| Formula | Space group | System | Theory | C_Q(⁶⁷Zn) [MHz] | Local spin population from Voronoi analysis [electrons] |
|---|---|---|---|---|---|
| wurtzite ZnO | P63mc | Si on Zn's site next to a vacancy of Zn, charge +2, spin 1, about Cs symmetry, nucleus: Zn with 4 O at 1.94 to 2.00 Å, 2.0 Å from the atom with the most spin, mean of 2 alike, the lower in isotropic coupling's size of 2 such | r2SCAN on HSE06 geometries | 12.4 | 0.013 |
| InGaZnO4 | P2/m | Cr on Ga's site, Ga and Zn ordered in rows, charge +2, spin 1/2, about Cs symmetry, nucleus: Zn with 4 O at 1.95 to 2.02 Å, 3.31 Å from the atom with the most spin, mean of 2 alike | DD-PBE0 on HSE06 geometries | -7.89 | 0.002 |